First-principles data

r²SCAN+rVV10 with HSE06 band edges run on rock-salt PbTe, point defect La_Pb, at the allowed chemical potentials that minimize its formation energy finished: formation energy with Fermi level in mid gap = -0.16 eV
hybrid DFT (HSE06) run on Ca2Al2Sn2O9 in Pbcn, point defect V_Ca finished: transition level above valence band (-1/-2) = 1.45 eV, transition level below conduction band (-1/-2) = 3.39 eV
r²SCAN+rVV10 run on YSeCl in Pmmn finished: exfoliation energy = 13.6 meV/Å², exfoliation energy = 51 meV/atom, layer ionisation energy = 6.60 eV, layer electron affinity = 3.82 eV
DFT (r2SCAN) run on Sr3Zn3In in Cmcm, (1 0 0) facet, Sr3Zn3In termination above Sr3Zn3In finished: work function = 2.92 eV
CCSD(T) embedded in RPA+ run on bixbyite Y2O3, interstitial Na diffusion, charge state +1 (remark: this method missed its lab check) finished: migration barrier (in all three dimensions) = 1.12 eV
r²SCAN+rVV10 run on EuOI in P4/nmm, dilute Al solute (remark: it replaces Eu) finished: heat of solution at saturation = 1.62 eV, change of volume = -6.4 Å³ per solute atom
r²SCAN+rVV10 run on chalcopyrite ZnSnAs2 in I-42d, (1 1 0) facet, As termination above ZnSn finished: outer atoms move out from slab middle (As) = 0.10 Å
r²SCAN+rVV10 with HSE06 band edges run on CuHg2AlTe4 in Pmn21, point defect Al_Cu, at the allowed chemical potentials that minimize its formation energy (remark: further charges may be stable) finished: formation energy with Fermi level at valence band top (charge +2) = -0.07 eV, formation energy with Fermi level at valence band top (charge +1) = 0.92 eV, formation energy with Fermi level at valence band top (charge 0) = 1.93 eV
r²SCAN with HSE06 band edges run on Sr3Al3Ge2SbO14 in P321, point defect V_Al, at the allowed chemical potentials that minimize its formation energy finished: formation energy with Fermi level at valence band top (charge -3) = 13.40 eV
r²SCAN with HSE06 band edges run on KCuZrS3 in Cmcm, K vacancy finished: transition level above valence band (0/-1) = 0.01 eV, transition level below conduction band (0/-1) = 1.48 eV
r²SCAN with HSE06 band edges run on Sr2YTaO6 in P21/c, F on O's site, site 4e at 0.18 0.02 0.27 (remark: further charges may be stable) finished: zero phonon line (hole capture at charge 0) = 4.92 eV, relaxation energy (hole capture at charge 0) = 1.05 eV, mean phonon energy (hole capture at charge 0) = 78 meV, lower bound on the Huang Rhys factor (hole capture at charge 0) = 13.5, classical barrier to nonradiative capture (hole capture at charge 0) = 3.55 eV, emission peak if radiative (hole capture at charge 0) = 3.87 eV
r²SCAN+rVV10 with HSE06 band edges run on orthorhombic SnSe in Pnma, point defect Sb_Sn, at the allowed chemical potentials that minimize its formation energy (remark: further charges may be stable) finished: formation energy with Fermi level at valence band top (charge +1) = -0.25 eV, formation energy with Fermi level at valence band top (charge 0) = 0.79 eV